Q: What does r²SCAN give for orthorhombic GeO8SiTi2 [Imm2, orthorhombic] (-1% biaxial strain in the (001) plane)?
A: The unit-cell parameter a is 6.190 Å, the length of lattice vector b is 6.231 Å, the lattice parameter c is 5.837 Å, the theoretical density is 4.786 g/cc, the mean nearest-neighbor separation is 1.830 Å and the shortest Ge–X distance (X in the first shell) is 1.855 Å.

Task: estimate the GGA-PBEsol result for monoclinic CdMg2O4Zn [Pm, monoclinic] (+2% biaxial strain in the (001) plane).
Answer: unit-cell parameter a 5.433 Å, length of lattice vector b 3.391 Å, lattice parameter c 5.690 Å, theoretical density 4.600 g/cc, mean nearest-neighbor separation 2.004 Å and shortest Mg–X distance (X in the first shell) 1.942 Å

Task: estimate the rev-vdW-DF2 result for rhombohedral AuFeOS [R3m, rhombohedral].
Answer: unit-cell parameter a 2.865 Å, lattice parameter c 24.88 Å, theoretical density 8.476 g/cc, mean nearest-neighbor separation 2.237 Å, shortest Fe–X distance (X in the first shell) 1.924 Å and longest center-to-vertex distance in the Fe coordination polyhedron 1.924 Å

Task: estimate the GGA-PBEsol result for rhombohedral CoIrNi2Si8 [R-3m, rhombohedral] (+1% uniaxial strain along [0001]).
Answer: unit-cell parameter a 3.828 Å, lattice parameter c 38.20 Å, theoretical density 6.096 g/cc, mean nearest-neighbor separation 2.325 Å, shortest Ni–X distance (X in the first shell) 2.327 Å and longest center-to-vertex distance in the Ni coordination polyhedron 2.363 Å

Q: What does GGA-PBEsol give for rhombohedral AlIn2O6Sc [R3, rhombohedral]?
A: The unit-cell parameter a is 5.276 Å, the lattice parameter c is 14.06 Å, the theoretical density is 5.845 g/cc, the mean nearest-neighbor separation is 1.990 Å, the shortest O–X distance (X in the first shell) is 1.918 Å and the longest center-to-vertex distance in the O coordination polyhedron is 2.276 Å.

Q: What does GGA-PBEsol give for tetragonal FeMn3Ni4 [P4/mmm, tetragonal] (+1% biaxial strain in the (001) plane)?
A: The unit-cell parameter a is 2.725 Å, the lattice parameter c is 12.54 Å, the theoretical density is 8.125 g/cc, the mean nearest-neighbor separation is 2.481 Å, the shortest Ni–X distance (X in the first shell) is 2.469 Å and the longest center-to-vertex distance in the Ni coordination polyhedron is 2.725 Å.

Q: What does rev-vdW-DF2 give for tetragonal GeO2Sn [P4/nmm, tetragonal]?
A: The unit-cell parameter a is 3.730 Å, the lattice parameter c is 9.278 Å, the theoretical density is 5.747 g/cc, the mean nearest-neighbor separation is 2.143 Å, the shortest O–X distance (X in the first shell) is 2.118 Å and the longest center-to-vertex distance in the O coordination polyhedron is 2.218 Å.

Task: estimate the r²SCAN result for trigonal CdO2Zn [P3m1, trigonal].
Answer: unit-cell parameter a 3.390 Å, lattice parameter c 5.649 Å, theoretical density 6.197 g/cc and mean nearest-neighbor separation 2.021 Å

Task: estimate the PBE+U result for LiTl2CrF6 [Fm-3m].
Answer: unit-cell parameter a 8.378 Å

Task: estimate the PBE+D3(BJ) result for trigonal GeS5Se5Sn4 [P3m1, trigonal] (-2% uniaxial strain along [11-20]).
Answer: unit-cell parameter a 3.704 Å, lattice parameter c 29.61 Å, theoretical density 5.269 g/cc, mean nearest-neighbor separation 2.603 Å, shortest Ge–X distance (X in the first shell) 2.485 Å and longest center-to-vertex distance in the Ge coordination polyhedron 2.540 Å

Q: What does PBE+U give for LiCa3VO6 [R-3c]?
A: The unit-cell parameter a is 9.208 Å and the lattice parameter c is 10.67 Å.

Q: What does GGA-PBEsol give for Cd5S4Te [R3m] (+0.75% uniaxial strain along [0001])?
A: The unit-cell parameter a is 4.201 Å, the lattice parameter c is 52.19 Å, the theoretical density is 5.109 g/cc, the mean nearest-neighbor separation is 2.553 Å, the shortest Te–X distance (X in the first shell) is 2.739 Å and the longest center-to-vertex distance in the Te coordination polyhedron is 2.811 Å.

Task: estimate the GGA-PBEsol result for Li2NbBiSe6 [R-3].
Answer: unit-cell parameter a 6.324 Å, lattice parameter c 19.25 Å, theoretical density 5.901 g/cc and mean nearest-neighbor separation 2.597 Å

Q: What does PBE+U give for ErGd2Ni11B4 [P6/mmm]?
A: The unit-cell parameter a is 4.978 Å and the lattice parameter c is 10.08 Å.

Task: estimate the r²SCAN result for PbCdSe2 [R-3m] (-1.5% biaxial strain in the (0001) plane).
Answer: unit-cell parameter a 4.122 Å, lattice parameter c 41.80 Å, theoretical density 7.734 g/cc, mean nearest-neighbor separation 2.922 Å, shortest Se–X distance (X in the first shell) 2.847 Å and longest center-to-vertex distance in the Se coordination polyhedron 3.052 Å

Q: What does GGA-PBEsol give for monoclinic CoPdSi2 [P2_1, monoclinic] (+2% biaxial strain in the (100) plane)?
A: The unit-cell parameter a is 4.489 Å, the length of lattice vector b is 4.704 Å, the lattice parameter c is 4.696 Å, the theoretical density is 7.422 g/cc, the mean nearest-neighbor separation is 2.384 Å and the shortest Si–X distance (X in the first shell) is 2.357 Å.